DFT results

Compound  Symmetry  System  Method  Result
cubic Cu₄RhTa  F4̄3m  -  rev-vdW-DF2  density of states within about 0.4 eV of the Fermi level 0.388 states/eV per atom
monoclinic Ga₂Au₈Sb  C2/m  -  HSE  theoretical band gap 0.0 eV
MgTi4N5  Immm  (010) surface, 4.2 Å film  r2SCAN+rVV10  surface energy 1.7 J/m2
tetragonal AlCo₂Ge  P4/mmm  neutral missing Al atom, 32-atom cell  r²SCAN  mean outward shift of the defect site's first shell of neighbours -0.026 Å; largest shift of a host atom 0.110 Å